DFT results

At the DFT-r2SCAN level, C_Si-C_Si in 3C-SiC (3C polytype, charge +2, Cs symmetry, atom: the defect's C with the shorter distance to its nearest C, with 3 C as neighbours) (remark: the structure may be metastable in r2SCAN) shows a highest single-atom vibrational wavenumber with all other atoms frozen of 895 cm⁻¹, a single-atom vibrational frequency along the axis of intermediate stiffness with all other atoms frozen of 743 cm⁻¹ and a lowest vibrational wavenumber from the single-atom partial Hessian (all other atoms frozen) of 457 cm⁻¹.
At the DFT-r2SCAN level, N on O's site next to interstitial H in α-quartz GeO2 in P3121 (charge 0, C1 symmetry, atom: the defect's H, with 1 N as neighbours) shows a highest single-atom vibrational wavenumber with all other atoms frozen of 3306 cm⁻¹, a single-atom vibrational frequency along the axis of intermediate stiffness with all other atoms frozen of 1166 cm⁻¹ and a lowest vibrational wavenumber from the single-atom partial Hessian (all other atoms frozen) of 571 cm⁻¹.
At the DFT-r2SCAN level, V_Si-S_O in low quartz (SiO₂) (charge 0, C1 symmetry, atom: the defect's S, with 2 O and 1 Si as neighbours) (remark: the defect's name may not fit its relaxed structure) shows a highest single-atom vibrational wavenumber with all other atoms frozen of 530 cm⁻¹, a single-atom vibrational frequency along the axis of intermediate stiffness with all other atoms frozen of 514 cm⁻¹ and a lowest vibrational wavenumber from the single-atom partial Hessian (all other atoms frozen) of 369 cm⁻¹.
At the HSE06 at r2SCAN's lattice level, Si_Al-S_N in wurtzite AlN in P6₃mc, hexagonal (charge 0, C1 but nearly Cs symmetry, atom: the defect's Si, with 3 N, 2 Al and 1 S as neighbours) shows a highest single-atom vibrational wavenumber with all other atoms frozen of 526 cm⁻¹.
At the DFT-r2SCAN level, Hᵢ-Y_Zr in ZrSiO₄ in I4₁/amd, tetragonal (charge 0, C1 symmetry, atom: the defect's H, with 1 O as neighbours) (remark: the structure may be metastable in r2SCAN) shows a highest single-atom vibrational wavenumber with all other atoms frozen of 3128 cm⁻¹, a single-atom vibrational frequency along the axis of intermediate stiffness with all other atoms frozen of 1211 cm⁻¹ and a lowest vibrational wavenumber from the single-atom partial Hessian (all other atoms frozen) of 736 cm⁻¹.
At the DFT-r2SCAN level, Si on La's site next to interstitial H in hexagonal La2O3 in P-3m1 (charge +2, C1 but nearly Cs symmetry, atom: the defect's Si, with 4 O as neighbours) (remark: may depend on the cell's size and k-points) shows a highest single-atom vibrational wavenumber with all other atoms frozen of 659 cm⁻¹, a single-atom vibrational frequency along the axis of intermediate stiffness with all other atoms frozen of 637 cm⁻¹ and a lowest vibrational wavenumber from the single-atom partial Hessian (all other atoms frozen) of 590 cm⁻¹.
According to DFT-r2SCAN, O_C-Mg_C in C in Fd3̄m, cubic (charge -2, Cs symmetry, atom: the defect's O, with 2 C and 1 Mg as neighbours) has a highest single-atom vibrational wavenumber with all other atoms frozen of 971 cm⁻¹, a single-atom vibrational frequency along the axis of intermediate stiffness with all other atoms frozen of 942 cm⁻¹ and a lowest vibrational wavenumber from the single-atom partial Hessian (all other atoms frozen) of 455 cm⁻¹.
At the DFT-r2SCAN level, Sb_Si-B_Ge in zincblende Si₀.₅Ge₀.₅ (an ordered alloy, charge 0, C3v symmetry, atom: the defect's B, with 3 Si and 1 Sb as neighbours) shows a highest single-atom vibrational wavenumber with all other atoms frozen of 567 cm⁻¹, a single-atom vibrational frequency along the axis of intermediate stiffness with all other atoms frozen of 567 cm⁻¹ and a lowest vibrational wavenumber from the single-atom partial Hessian (all other atoms frozen) of 492 cm⁻¹.
At the DFT-r2SCAN level, F_O-Al_Y in cubic Y₂O₃ (charge -1, C1 symmetry, atom: the defect's F, with 3 Y and 1 O as neighbours) (remark: the structure may be metastable in r2SCAN) shows a highest single-atom vibrational wavenumber with all other atoms frozen of 399 cm⁻¹, a single-atom vibrational frequency along the axis of intermediate stiffness with all other atoms frozen of 268 cm⁻¹ and a lowest vibrational wavenumber from the single-atom partial Hessian (all other atoms frozen) of 180 cm⁻¹.
At the DFT-r2SCAN level, Sn on Si's site next to interstitial Li in diamond cubic Si in Fd-3m (charge +1, C2v symmetry, atom: the defect's Li, with 9 Si and 1 Sn as neighbours) shows a highest single-atom vibrational wavenumber with all other atoms frozen of 408 cm⁻¹, a single-atom vibrational frequency along the axis of intermediate stiffness with all other atoms frozen of 388 cm⁻¹, a lowest vibrational wavenumber from the single-atom partial Hessian (all other atoms frozen) of 378 cm⁻¹ and an Einstein wavenumber ν̃_E in the stiffest direction with the remaining atoms held fixed (supercell of 64 sites, one k-point) of 407 cm⁻¹.
At the PBEsol at r2SCAN's lattice level, F_O-Al_Sc in cubic Sc₂O₃ (charge +1, C1 symmetry, atom: the defect's Al, with 5 O and 1 F as neighbours) shows a highest single-atom vibrational wavenumber with all other atoms frozen of 401 cm⁻¹.